{"compound": "ScAl₃(110)/SiGe(110)", "method": "r²SCAN+rVV10 with HSE06 band edges", "remark": "this method failed a lab check: a barrier's change between two metals on one substrate", "electron barrier [eV]": 0.85, "hole barrier [eV]": 0.16}
{"compound": "Ni(100)/NaCl(100)", "method": "r²SCAN+rVV10 with HSE06 band edges", "remark": "this method failed a lab check: a barrier's change between two metals on one substrate", "electron barrier [eV]": 2.07, "hole barrier [eV]": 4.62}